Computed values

With DFT-LDA, we obtain for O (I4/mmm) (at 2 GPa) an average volume per atom of 9.2 A^3/atom. Calculations on tetragonal Pb5SnSe3S3 (P4/mmm) with r2SCAN meta-GGA yield an average volume per atom of 27.8 A^3/atom. With r2SCAN meta-GGA, we obtain for triclinic KSeO4 (P-1) (ε_[100] = +1.5%, uniaxial) an average volume per atom of 17.1 A^3/atom. Calculations on rhombohedral La5SeP4 (R-3m) with PET-MAD-S 1.6 (machine-learned potential) yield an average volume per atom of 27.7 A^3/atom. With MACE-MPA-0 (machine-learned potential), we obtain for cubic intermetallic Li3Dy (Fm-3m) an average volume per atom of 23.8 A^3/atom. Calculations on triclinic ZnAs2F12 (P-1) (pressurized to 4.5 GPa) with r²SCAN+D3(BJ) yield an average volume per atom of 10.7 A^3/atom. Calculations on In2Ga2BN5 (R3m) with GFN1-xTB (tight binding) yield an average volume per atom of 13.1 A^3/atom. Calculations on monoclinic TaMo2Se6 (tantalum molybdenum selenide) (Cm) with r²SCAN+D3(BJ) yield an average volume per atom of 20.8 A^3/atom.